First-principles data

formula	system	theory	remark	net charge on the He atom by Bader partitioning [e]	largest atomic displacement u_max (glass atoms only) [Å]	glass strain energy [eV]
glassy MgAl₂O₄	one He atom, energetically preferred site in one glass model, centered 2.48 Å from the nearest atom of the unperturbed network, closest approach He–O at 2.54 Å, guest at rest	r2SCAN+rVV10	a learned potential made the glass	-0.03	0.08	0.01